Simulation summary

YFeC [P42/mmc], neutral Va(C) defect, vs. pure elements, 24 atoms/cell / r2SCAN+rVV10 / formation energy 1.46 eV
HfTa2C2 [Immm], neutral C(i) defect, vs. pure elements, 35 atoms/cell / DFT-LDA (remark: doubtful: it includes the strain energy of another functional's geometry) / formation energy -1.66 eV
Mg3La4 [P2/m], neutral Va(La) defect (14-fold site), in the magnesium-rich limit, using a cell of 28 atoms / r²SCAN (remark: doubtful: it includes the strain energy of another functional's geometry) / formation energy 0.80 eV
TaWMo2 [P4/mmm], neutral Va(Ta) defect, vs. pure elements, 32 atoms/cell / MACE-MPA-0 (machine-learned potential) / formation energy 4.14 eV
ordered In0.25Ga0.5Al0.25As [C2/m], neutral Cu(i) defect, vs. pure elements, 32 atoms/cell / WC (remark: doubtful: it includes the strain energy of another functional's geometry) / formation energy 0.15 eV
Mg2Sn2GeO8 [C2/m], neutral O vacancy (next to 3 Mg and 1 Sn), 26-atom cell, from the pure elements / MACE-MPA-0 (machine-learned potential) / formation energy 3.96 eV
Ba4Au5Ge3 [Cm], neutral Au vacancy (next to 3 Ge), 36-atom cell, from the pure elements / r2SCAN+SOC (remark: doubtful: it includes the strain energy of another functional's geometry) / formation energy 1.69 eV
TaIrCo6 [P4/mmm], neutral Co vacancy (next to 8 Co and 4 Ir), 32-atom cell, from the pure elements / PET-OMat-S (machine-learned potential) / formation energy 1.88 eV
CrIrPt2 [P4/mmm], neutral C(i) defect, vs. pure elements, 32 atoms/cell / r²SCAN (remark: doubtful: it includes the strain energy of another functional's geometry) / formation energy 2.17 eV
Sc7Ge2Te2 [Imm2], neutral Ge interstitial, 33-atom cell, from the pure elements / r²SCAN / formation energy -0.08 eV
Hf5Al11 [P4mm], neutral Va(Al) defect (site 4 of 7), in the hafnium-rich limit, using a cell of 32 atoms / rev-vdW-DF2 (remark: doubtful: it includes the strain energy of another functional's geometry) / formation energy 1.13 eV
ordered CdSe0.5Te0.5 [Pmm2], neutral Va(Te) defect (site 1 of 3), vs. pure elements, 24 atoms/cell / MS-B86bl (remark: doubtful: it includes the strain energy of another functional's geometry) / formation energy 2.32 eV
Nb2Mo3N5 [P-6m2], neutral Va(Mo) defect (site 1 of 2), vs. pure elements, 40 atoms/cell / HSE (remark: doubtful: it includes the strain energy of another functional's geometry) / formation energy -0.34 eV
In4NPAs2 [P-42m], neutral Va(As) defect, vs. pure elements, 32 atoms/cell / PET-OMat-S (machine-learned potential) / formation energy 1.24 eV
HfSn2SiO8 [I-4m2], neutral Va(Hf) defect, vs. pure elements, 48 atoms/cell / r2SCAN-L (remark: doubtful: it includes the strain energy of another functional's geometry) / formation energy 17.12 eV
SrCoGe2 [R-3m], neutral Va(Ge) defect, vs. pure elements, 32 atoms/cell / GGA-PBEsol / formation energy 1.83 eV
Pt2CuIn [I4/mmm], neutral Cu(Pt) defect, vs. pure elements, 32 atoms/cell / r2SCAN+SOC / formation energy 0.70 eV
ordered Cd0.25Hg0.25Zn0.5Te [Amm2], neutral Cu(i) defect, vs. pure elements, 32 atoms/cell / r²SCAN / formation energy 1.99 eV
La5Rh2Au [Fmmm], neutral Va(Rh) defect (site 1 of 2), vs. pure elements, 32 atoms/cell / GGA-PBEsol / formation energy 2.17 eV
La2SbTe3 [P4/nmm], neutral Te vacancy (site 3 of 3), 24-atom cell, from the pure elements / HSE (remark: doubtful: it includes the strain energy of another functional's geometry) / formation energy 3.14 eV
NbWS4 [R3m], neutral W(Nb) defect (site 2 of 2), vs. pure elements, 36 atoms/cell / rVV10 / formation energy 0.71 eV
Pd7Cu [Fm-3m], neutral Va(Pd) defect (next to 12 Pd), in the palladium-rich limit, using a cell of 32 atoms / r²SCAN / formation energy 1.22 eV
TiGaAl [I41/amd], neutral Ti(Ga) defect, vs. pure elements, 24 atoms/cell / PET-OMAD-S (machine-learned potential) / formation energy 0.54 eV
Ag4CuAl3 [P2/m], neutral Va(Ag) defect (next to 4 Ag, 4 Al and 4 Cu), vs. pure elements, 32 atoms/cell / GGA-PBEsol / formation energy 0.91 eV
ordered Ga0.875Al0.125Te0.125Se0.875 [P3m1], neutral Te(Se) defect (site 7 of 7), vs. pure elements, 48 atoms/cell / PET-OMat-S+D3(BJ) (machine-learned potential) / formation energy 0.55 eV
Hf2WTiC4 [R3m], neutral Ti(W) defect, vs. pure elements, 32 atoms/cell / PET-OMAD-S (machine-learned potential) / formation energy -2.04 eV
ordered MoS0.25Se0.25Te1.5 [Cm], neutral Te(Mo) defect (site 3 of 4), vs. pure elements, 24 atoms/cell / r2SCAN+rVV10 / formation energy 3.77 eV
AgAlO2 [I-42d], neutral Ag(i) defect, vs. pure elements, 32 atoms/cell / BLYP+D3 (remark: doubtful: it includes the strain energy of another functional's geometry) / formation energy 3.79 eV
ScTiIrCo [F-43m], neutral Sc(Ir) defect, vs. pure elements, 32 atoms/cell / DFT-LDA (remark: doubtful) / formation energy 2.80 eV
CaMgAl [C2/m], neutral Va(Al) defect, vs. pure elements, 36 atoms/cell / r2SCAN+D4 (remark: doubtful: it includes the strain energy of another functional's geometry) / formation energy 1.19 eV
Sr2MgPd4Si3 [P-4m2], neutral Mg-on-Si antisite (5-fold site), 40-atom cell, from the pure elements / MS0 (remark: doubtful: it includes the strain energy of another functional's geometry) / formation energy 0.18 eV
In4Ga3N7 [R3m], neutral Cu(i) defect, vs. pure elements, 42 atoms/cell / r2SCAN+rVV10 / formation energy 3.28 eV